Simulation summary

r2SCAN+rVV10 with HSE06 band edges run on In₃AsSe₆ [P1̄, no. 2], N atom occupying a Se lattice site, Wyckoff position 2i (0.29, 0.34, 0.86) (remark: further charges may be stable) finished: unpaired electrons (charge 0) = 1, unpaired electrons (charge -1) = 0.00
r²SCAN run on Y₂CdGe₂ (yttrium cadmium germanide) [P4/mbm, no. 127], neutral missing Ge atom, Ge-rich growth conditions finished: unrelaxed formation energy = 2.05 eV
r²SCAN run on TiSn₂O₄ (titanium tin oxide) [P4₂/mbc, no. 135] finished: volume = 15.4 Å³/atom
r2SCAN with HSE06 band edges run on clinopyroxene calcium magnesium metasilicate, missing Ca atom finished: zero phonon line (electron capture at charge -1) = 4.49 eV, relaxation energy (electron capture at charge -1) = 1.44 eV, mean phonon energy (electron capture at charge -1) = 85 meV, lower bound on the Huang Rhys factor (electron capture at charge -1) = 16.9, classical barrier to nonradiative capture (electron capture at charge -1) = 1.62 eV, emission peak if radiative (electron capture at charge -1) = 3.05 eV
RPA+ on r2SCAN's orbitals run on α-quartz silicon dioxide, S hopping between interstitial positions, charge state -2 (remark: this method missed its lab check) finished: migration barrier (along [0 0 1]) = 0.49 eV
DD-RSH-CAM run on ordered Mg₀.₅Cd₀.₅Te₀.₅Se₀.₅ [R3m, no. 160], missing Mg atom (remark: further charges may be stable) finished: transition level above valence band (+2/-2) = 0.50 eV, transition level below conduction band (+2/-2) = 1.85 eV
r2SCAN+rVV10 with HSE06 band edges run on ordered W₀.₅Mo₀.₅S₂ [Cmm2, no. 35], Mo interstitial, at the chemical potential limit most favorable to the defect finished: formation energy with Fermi level at valence band top (charge -3) = 8.99 eV
r2SCAN+rVV10 with HSE06 band edges run on Ag2Al2TeSe3 [C2], Te on Se's site, site 4c at 0.25 0.27 0.71, in the growth that favours it most finished: formation energy with Fermi level in mid gap = 0.01 eV
r²SCAN run on AgNi(SO₄)₂ [R3̄, no. 148] finished: net moment = 0.00 μB/atom
HSE06 run on Zn₀.₂₅Ni₀.₇₅O [Fm3̄m, no. 225], substitutionally disordered alloy finished: computed band gap = 3.65 eV
HSE06 run on cubic boron arsenide [F4̄3m, no. 216], defect pair of a Si atom occupying an As lattice site and a Si atom occupying a B lattice site finished: binding energy (positive if they attract) (Fermi level at the valence band's top) = 0.72 eV, binding energy (positive if they attract) (Fermi level at mid-gap) = 0.72 eV, binding energy (positive if they attract) (Fermi level at the conduction band's bottom) = 0.72 eV, binding energy (positive if they attract) (between neutral defects) = 2.55 eV
r2SCAN with HSE06 band edges run on olivine-type Mg₂SiS₄ [Pnma, no. 62], missing Mg atom, multiplicity 4, Wyckoff letter c, fractional position 0.23, 0.25, 0.49 (remark: further charges may be stable) finished: zero phonon line (electron capture at charge -1) = 2.64 eV, relaxation energy (electron capture at charge -1) = 0.45 eV, mean phonon energy (electron capture at charge -1) = 39 meV, lower bound on the Huang Rhys factor (electron capture at charge -1) = 11.5, classical barrier to nonradiative capture (electron capture at charge -1) = 2.64 eV, emission peak if radiative (electron capture at charge -1) = 2.19 eV